Simulation summary

With rev-vdW-DF2, we obtain for an ordered monolayer of the phosphonic acid C11H25O4P (R-PO(OH)2 → RPO3H* + ½ H2, R = 11-hydroxyundecyl) on bare (111)-oriented nickel surface (packing density 3.21 molecules/nm², 1 per supercell) a n(gauche) for the tail bonds of 0 per cell, an average number of molecule–surface bonds of 2 per molecule and a mean d(O_mol–Ni_surf) of 1.97 Å.
With HSE06 on r2SCAN geometries, we obtain for an O atom (bonded to 1 In and 3 Zn; 3.21 Å from the defect) at interstitial H (charge -1; as a hydroxyl; nearest metals Zn at 2.6 Å, In at 2.7 Å, Ga at 2.8 Å, Zn at 2.8 Å and In at 2.8 Å) in a-In–Ga–Zn–O with cation ratio In:Ga:Zn = 5:1:6 (remark: such values missed their lab check; a learned potential made the glass; it may ionize in a larger cell; metals trap two of the electrons, and in HSE06 such forms are almost never as stable as charge +1; the sign means little, as η is near 1) a NQCC C_Q for ¹⁷O of 2.57 MHz.